DFT results

At the r2SCAN+rVV10 level, tetragonal La5SnSb4 [No. 87] shows an elastic stiffness C11 of 114 GPa, an elastic stiffness C12 of 31.8 GPa, an elastic stiffness C13 of 18.4 GPa, an elastic stiffness C33 of 133 GPa, an elastic stiffness C44 of 15.0 GPa and an elastic stiffness C66 of 30.1 GPa.

According to DFT-r2SCAN, orthorhombic Ca6Ag5Zn [No. 65] has a hyperbolic spectral bandwidth Δ(ħω) of 0.00 eV and a mean interband ε″ (800–2500 nm) of 5.7.

At the DFT-r2SCAN level, Cr5As4 [I4/m] shows a shear modulus of elasticity of 48.1 GPa, a Young's modulus of 114 GPa, a Poisson ratio of 0.19, a calculated density of 6.14 g/cc, a bulk modulus under hydrostatic loading of 61.0 GPa and a universal anisotropy index A^U of 0.98.

At the DFT-r2SCAN level, cubic Ca4Sb6O19 [No. 197] shows an average electron effective mass of 0.41 m₀.

According to r2SCAN+rVV10, orthorhombic K2AgVSe4 [No. 70] has an E above hull of 0.0 meV/atom, an energy of cohesion of 3.58 eV/atom and a calculated density of 4.10 g/cc.

According to DFT-r2SCAN, TlMgPuO6 [P42nm] has an effective mass of conduction electrons within the a–b plane of 1.4 m₀ and an effective electron mass in the c direction of 3.2 m₀.

According to DFT-r2SCAN, tetragonal MnPdAu2 [No. 123] has a volume of 16.4 Å³/atom.

According to DFT-r2SCAN, trigonal Hf3CN2 [No. 164] has an interband part of Im ε(ω) at a photon energy of 0.5 eV of 14, an interband part of Im ε(ω) at a photon energy of 0.75 eV of 4.4, an interband part of Im ε(ω) at a photon energy of 1 eV of 2.2, an interband part of Im ε(ω) at a photon energy of 1.25 eV of 1.3, an interband part of Im ε(ω) at a photon energy of 1.5 eV of 0.94 and an interband part of Im ε(ω) at a photon energy of 2 eV of 1.0.

At the r2SCAN+rVV10 level, monoclinic Cs3Ba2NpSe6 [No. 12] shows an electron density-of-states effective mass of 5.2 m₀, an effective density of states in the conduction band at room temperature of 3e+20 per cm³, an energy offset of the next same-spin conduction band of 0.00 eV, a hole mass of 6.8 m₀, a density-of-states mass md* for holes of 7.4 m₀ and an effective valence band density of states (300 K) of 5.1e+20 per cm³.

According to DFT-r2SCAN, PdCuSb2 [P-3m1] (remark: metallic, and in good metals electrons carry most of the heat) has a Wiedemann–Franz electronic thermal conductivity at room temperature of 56 W/(m·K), a bulk-to-shear modulus ratio of 3.43, a longitudinal wave velocity of 4.00 km s⁻¹, a transverse sound velocity of 1.83 km s⁻¹, a Debye-averaged speed of sound of 2.06 km s⁻¹, a TD of 226 K and a minimum lattice thermal conductivity of 0.58 W/(m·K).

According to DFT-r2SCAN, orthorhombic Rh3Zn2Ge [No. 65] has an interband part of Im ε(ω) at a photon energy of 0.5 eV of 23, an interband part of Im ε(ω) at a photon energy of 0.75 eV of 18, an interband part of Im ε(ω) at a photon energy of 1 eV of 18, an interband part of Im ε(ω) at a photon energy of 1.25 eV of 21, an interband part of Im ε(ω) at a photon energy of 1.5 eV of 21 and an interband part of Im ε(ω) at a photon energy of 2 eV of 18.

At the DFT-r2SCAN level, orthorhombic K2PbF4 [No. 55] shows a bulk-to-shear modulus ratio of 2.45, a longitudinal wave velocity of 3.39 km s⁻¹, a transverse sound velocity of 1.74 km s⁻¹, a Debye-averaged speed of sound of 1.95 km s⁻¹, a TD of 217 K and a minimum lattice thermal conductivity of 0.53 W/(m·K).

According to DFT-r2SCAN, Sr2PdAu2 [C2/m] has a Fermi-level density of states of 0.34 per eV per atom.

According to DFT-r2SCAN, trigonal TaV8W3 [No. 156] has a shortest V–V distance of 2.44 Å, a distance between the nearest vanadium and tungsten atoms of 2.85 Å and a distance between the nearest tantalum and vanadium atoms of 2.90 Å.

At the r2SCAN+rVV10 level, monoclinic Na3Ce2ScSe6 [No. 12] shows a distance between the nearest scandium and selenium atoms of 2.76 Å, a distance between the nearest cerium and selenium atoms of 2.95 Å and a distance between the nearest sodium and selenium atoms of 2.96 Å.

At the DFT-r2SCAN level, orthorhombic CaPt5B2 [No. 71] shows a principal EFG component Vzz at the Ca site of 1.91 ×10²¹ V/m², a Ca quadrupolar asymmetry parameter ηQ of 0.19, a magnitude of the Ca quadrupole coupling constant of 1.88 MHz, a highest zero-field quadrupole resonance frequency of the Ca nuclei of 0.401 MHz, a principal EFG component Vzz at the B site of 1.51 ×10²¹ V/m² and a B quadrupolar asymmetry parameter ηQ of 0.29.

According to DFT-r2SCAN, monoclinic FeNiSi2 [No. 8] has a Fermi-level density of states of 0.14 per eV per atom.

According to DFT-r2SCAN, cubic Ca2HgPb [No. 225] has an average atomic basin volume of calcium from Bader analysis of 15.5 Å^3, an average atomic basin volume of mercury from Bader analysis of 37.0 Å^3 and an average atomic basin volume of lead from Bader analysis of 46.0 Å^3.

According to DFT-r2SCAN, triclinic Bi4O5F2 [No. 2] has a theoretical SOC-corrected minimum direct gap of 2.67 eV.

At the r2SCAN + SOC level, orthorhombic La2Al4O9 [No. 55] shows a magnitude of the valence-band spin splitting of 0.00 meV, a k-linear spin-splitting coefficient of the valence band of 0.00 eV Å, a spin-splitting energy ΔE (CB) of 0.00 meV and a conduction-band spin-splitting constant α of 0.00 eV Å.

According to DFT-HSE06, tetragonal CuMoF6 [No. 139] has a size of the largest magnetic moment inside any molybdenum atomic sphere of 1.11 μB and a size of the largest magnetic moment inside any copper atomic sphere of 0.85 μB.

According to DFT-r2SCAN, Na2SrOsO5 [Immm] has an average electron effective mass of 1.10 m₀.

At the DFT-r2SCAN level, orthorhombic CaMn2AsN [No. 63] shows a hole effective mass along the c axis of 0.56 m₀, a hole effective mass along a of 3.1 m₀ and a hole effective mass along the b axis of 12 m₀.

At the DFT-r2SCAN level, monoclinic VO2F (vanadium dioxyfluoride) [No. 9] shows an electron density-of-states effective mass of 3.8 m₀, an effective density of states in the conduction band at room temperature of 1.8e+20 per cm³, an energy separation between the two lowest conduction bands of 1.06 eV, a hole mass of 3.3 m₀, a density-of-states mass md* for holes of 5.7 m₀ and an effective valence band density of states (300 K) of 3.4e+20 per cm³.